DFT results

Crystal	Space group	System	Theory	Remark	Energy of formation [eV/atom]
cubic ordered Hf0.75Zr0.25MnRhGe	P-43m	-	DFT-r2SCAN	-	-0.43
tetragonal Ti2Nb2CN3	P4/mmm	-	SOGGA	doubtful: it includes the strain energy of another functional's geometry	-1.38
tetragonal Pt12Ni3Cu	P4/mmm	-	DFT-HSE06	doubtful	-0.21
WMoSTe3	P21/m	-	TPSS	doubtful: it includes the strain energy of another functional's geometry	-0.30
trigonal Ba9BiAs2O3	P-3m1	-	DFT-r2SCAN	-	-1.70
monoclinic Hf2TiTe6	C2/m	2D form, 1 layer	r2SCAN+D3(BJ)	-	-0.82
orthorhombic TiMoSi	Pnma	-	DFT-r2SCAN	-	-0.66
tetragonal ordered CdSnSe1.25S0.25Te0.5	I4mm	-	DFT-r2SCAN	-	-0.45